DFT results

* Sc3As2S (Immm, orthorhombic), -1% (100) biaxial strain: HSE06 volume 19.2 Å³ per atom
* K2SiN2 (I4/mmm): PET-OMat-S (machine-learned potential) (remark: doubtful: the cell isn't fully relaxed) volume 22.5 Å³ per atom
* Hf5Al2 (C2/m, monoclinic), at 6 GPa: r2SCAN volume 19.2 Å³ per atom
* K2NaNbSe4 (I-42m, tetragonal): LDA volume 26.9 Å³ per atom